Simulation summary

crystal; space group; case; functional; remark; d_min(In–S), q = +1 [Å]; displacement of In from the lattice site in charge state +1 [Å]; d_min(In–S), q = 0 [Å]; displacement of In from the lattice site in charge state 0 [Å]
ordered ZnSe0.25S0.75; P-43m, no. 215; indium incorporated on the zinc sublattice (In(Zn)), ordered phase of the alloy; r2SCAN; this charge state isn't settled; 2.47; 0.03; 2.61; 0.31